According to r²SCAN, ZrPt4Zn3 intermetallic (Pmma) has a Zr 4d PDOS per atom integrated over occupied states of 3.1, a zirconium 4d band centre (filled states only, Fermi level at zero) of -3.57 eV, a Pt 5d PDOS per atom integrated over occupied states of 9.1, a platinum 5d band centre (filled states only, Fermi level at zero) of -3.68 eV, a Zn 3d PDOS per atom integrated over occupied states of 10 and a zinc 3d band centre (filled states only, Fermi level at zero) of -7.56 eV.